We ran DFT (r2SCAN) on Ca4Pt3Ag [R-3m] and found that its interband ε2 (0.5 eV) is 24, its interband ε2 (0.75 eV) is 25, its interband ε2 (1 eV) is 35, its interband ε2 (1.25 eV) is 34, its interband ε2 (1.5 eV) is 26 and its interband ε2 (2 eV) is 16.